Pt–Bi pair (neutral atoms, isolated), lowest state found, head-on (180° c.m. scattering), c.m. energies by scalar-relativistic MP2 (remark: not checked against measurements; lacks spin-orbit coupling, which matters here) => r_min(E = 1 eV) 1.946 Å, r_min(E = 3 eV) 1.886 Å, r_min(E = 10 eV) 1.754 Å, r_min(E = 30 eV) 1.569 Å, r_min(E = 100 eV) 1.315 Å